Calculations on C8H8Ag2N4O5S (P-1) with r²SCAN+rVV10 yield an elastic modulus c11 of 37.4 GPa, an elastic modulus c12 of 25.5 GPa, an elastic modulus c13 of 40.4 GPa, an elastic modulus c22 of 52.0 GPa, an elastic modulus c23 of 38.1 GPa and an elastic modulus c33 of 128 GPa.

Calculations on MnAs4S7 (C2/m) with r²SCAN+rVV10 yield an elastic modulus c44 of 10.5 GPa, an elastic modulus c55 of 14.9 GPa, an elastic modulus c66 of 49.7 GPa, an elastic modulus c15 of 1.0 GPa, an elastic modulus c25 of 1.3 GPa and an elastic modulus c35 of 2.1 GPa.

With r2SCAN, we obtain for CaY2HfAs4 (P2/m) an elastic modulus c46 of 17.6 GPa.

Calculations on Hf15SiO32 (P1) with r2SCAN yield an elastic modulus c45 of -20.9 GPa, an elastic modulus c46 of 1.9 GPa and an elastic modulus c56 of 5.0 GPa.

Calculations on C14H10Cl2Cu2N4 (P21/c, monoclinic) with r²SCAN+rVV10 yield an elastic modulus c44 of 24.7 GPa, an elastic modulus c55 of 4.1 GPa, an elastic modulus c66 of 5.4 GPa, an elastic modulus c15 of -0.7 GPa, an elastic modulus c25 of 0.7 GPa and an elastic modulus c35 of -6.0 GPa.

With r²SCAN+rVV10, we obtain for C14H18F2N6O6 (P-1, triclinic) an elastic modulus c45 of -10.2 GPa, an elastic modulus c46 of -5.2 GPa and an elastic modulus c56 of 5.2 GPa.

Calculations on Fe3Ga2Si3 (P-1, triclinic) with r2SCAN yield an elastic modulus c24 of 19.0 GPa, an elastic modulus c25 of -0.2 GPa, an elastic modulus c26 of -15.6 GPa, an elastic modulus c34 of -4.9 GPa, an elastic modulus c35 of 0.2 GPa and an elastic modulus c36 of 8.6 GPa.

With r2SCAN, we obtain for ordered Mg0.8Cd0.2S (P3m1, trigonal) an elastic modulus c11 of 88.4 GPa, an elastic modulus c12 of 49.8 GPa, an elastic modulus c13 of 42.8 GPa, an elastic modulus c33 of 89.5 GPa, an elastic modulus c44 of 18.5 GPa and an elastic modulus c14 of -0.1 GPa.

Calculations on Y2Ir2Ga3 (C2/m, monoclinic) with r2SCAN yield an elastic modulus c44 of 82.7 GPa, an elastic modulus c55 of 63.9 GPa, an elastic modulus c66 of 35.3 GPa, an elastic modulus c15 of 8.2 GPa, an elastic modulus c25 of -6.2 GPa and an elastic modulus c35 of 31.8 GPa.

With r2SCAN, we obtain for Ba3ZrSn2O9 (P-3m1, trigonal) an elastic modulus c11 of 294 GPa, an elastic modulus c12 of 93.4 GPa, an elastic modulus c13 of 94.8 GPa, an elastic modulus c33 of 292 GPa, an elastic modulus c44 of 102 GPa and an elastic modulus c14 of -1.9 GPa.

Calculations on KPtO3 (R-3, rhombohedral) with r2SCAN yield an elastic modulus c11 of 154 GPa, an elastic modulus c12 of 94.4 GPa, an elastic modulus c13 of 41.0 GPa, an elastic modulus c33 of 99.9 GPa, an elastic modulus c44 of 29.0 GPa and an elastic modulus c14 of 5.1 GPa.

With r2SCAN, we obtain for La2Cu2O5 (P42/m, tetragonal) an elastic modulus c16 of 29.6 GPa.